Simulation summary

At the LAK on r2SCAN geometries level, an O atom (bonded to 3 Ga; 2.64 Å from the defect) at interstitial H (charge -1; as H on metal; nearest metals Ga at 1.6 Å, Zn at 1.9 Å, Ga at 3.0 Å, Ga at 3.2 Å and Ga at 3.2 Å) in amorphous GaZnO_x (Ga/Zn = 5/1) (remark: such values missed their lab check; a learned potential made the glass; usually not the lowest form at this charge) shows a ¹⁷O NMR quadrupolar coupling parameter C_Q of 5.40 MHz.
According to HSE06 on r2SCAN geometries, an O atom (bonded to 2 Ga and 1 Zn; 2.76 Å from the defect) at an O vacancy with one H 2.8 Å away (charge -1; as H on metal; the missing O was bonded to 2 Ga and 1 Zn; the metals nearest to the vacant site are Ga at 1.5 Å, Zn at 1.9 Å, Ga at 2.1 Å, Zn at 3.3 Å and Ga at 3.4 Å) in amorphous GaZnO_x (Ga/Zn = 1/1) (remark: such values missed their lab check; a learned potential made the glass; metals trap two of the electrons) has a ¹⁷O NMR quadrupolar coupling parameter C_Q of 5.20 MHz.
According to HSE06 on r2SCAN geometries, an O atom (bonded to 3 In; 2.72 Å from the defect) at an O vacancy holding one H (charge -1; as H on metal; the missing O was bonded to 3 Ga; nearest metals Ga at 1.7 Å, Ga at 1.7 Å, Ga at 1.7 Å, Ga at 3.5 Å and Ga at 3.7 Å) in a-In–Ga–Zn–O with cation ratio In:Ga:Zn = 1:4:1 (remark: such values missed their lab check; a learned potential made the glass; metals trap two of the electrons, and in HSE06 such forms are almost never as stable as charge +1) has a ¹⁷O NMR quadrupolar coupling parameter C_Q of 6.07 MHz.
At the LAK on r2SCAN geometries level, an O atom (bonded to 1 In and 2 Ga; 2.67 Å from the defect) at interstitial H (charge -1; as H on metal; nearest metals Ga at 1.7 Å, In at 2.2 Å, In at 2.8 Å, Ga at 2.9 Å and Ga at 3.1 Å) in amorphous InGaO_x (In/Ga = 2/1) (remark: such values missed their lab check; a learned potential made the glass; the structure isn't a minimum in HSE06; usually not the lowest form at this charge) shows a ¹⁷O NMR quadrupolar coupling parameter C_Q of 3.97 MHz.
According to LAK on r2SCAN geometries, an O atom (bonded to 1 In and 2 Ga at 1.85 to 2.12 Å) in amorphous In-Ga oxide (In:Ga = 1:1) (defect-free, quenched sample 5) (remark: such values missed their lab check; a learned potential made the glass) has a ¹⁷O NMR quadrupolar coupling parameter C_Q of 5.36 MHz.
At the LAK on r2SCAN geometries level, an O atom (bonded to 1 In and 2 Ga; 3.38 Å from the defect) at an O vacancy holding two H (charge +2; as one H on metal and a hydroxyl; the missing O was bonded to 2 In and 2 Ga; nearest metals Ga at 1.9 Å, Ga at 2.4 Å, In at 2.5 Å, In at 3.0 Å and In at 3.4 Å) in a-In–Ga–Zn–O with cation ratio In:Ga:Zn = 2:3:1 (remark: such values missed their lab check; a learned potential made the glass) shows a ¹⁷O NMR quadrupolar coupling parameter C_Q of 4.83 MHz.
According to r²SCAN, an O atom (bonded to 2 In and 1 Ga; 2.94 Å from the defect) at interstitial H (charge -1; as a hydroxyl; nearest metals Ga at 2.4 Å, Ga at 2.5 Å, Ga at 2.6 Å, Ga at 2.6 Å and In at 2.8 Å) in amorphous InGaO_x (In/Ga = 1/2) (remark: such values missed their lab check; a learned potential made the glass; metals trap two of the electrons, and in HSE06 such forms are almost never as stable as charge +1; includes a lasting rearrangement of the glass) has a ¹⁷O NMR quadrupolar coupling parameter C_Q of 6.39 MHz and an electric field gradient asymmetry parameter of 0.38.
According to LAK on r2SCAN geometries, an O atom (bonded to 1 In and 2 Ga; 2.92 Å from the defect) at interstitial H (charge -1; as a hydroxyl; nearest metals Ga at 2.3 Å, Zn at 2.6 Å, In at 2.7 Å, Ga at 2.7 Å and Ga at 3.0 Å) in a-In–Ga–Zn–O with cation ratio In:Ga:Zn = 3:2:1 (remark: such values missed their lab check; a learned potential made the glass; it may ionize in a larger cell; metals trap two of the electrons, and in HSE06 such forms are almost never as stable as charge +1) has a ¹⁷O NMR quadrupolar coupling parameter C_Q of 4.74 MHz.